First-principles data

[HSE06] Si(110) with an overlayer of SiO2 (model 2), Si atom (bonded to 4 O at 1.53 to 1.69 Å; 1.5 Å from the defect's centre; 3.0 Å into the amorphous SiO2 from the interface) at an O dangling bond (backed by one Si) (charge -1; 3.6 Å into the amorphous SiO2 from the interface) in a stack (remark: one small model of the interface): IAO-derived net atomic charge q(Si) in the ground state = 1.71 e